Computed values

| compound | case | functional | remark | harmonic wavenumber (intensity-weighted mean) [cm-1] |
|---|---|---|---|---|
| α-cristobalite SiO2(101) with 4.9 single silanols per nm² | band of the Si-O stretch of OH bonded to Mg and Si (3 modes per cell) at the reacting site after the step Mg-O-H* + HfCl4 → Mg-O-HfCl3* + HCl (earlier: MgCp2 binds at O-H and loses Cp as CpH, then H2O replaces the grafted group's Cp with OH, releasing CpH), 1.6 nm² cell | rev-vdW-DF2 | such values missed their lab check in r2SCAN+rVV10; the product may have lower forms | 867 |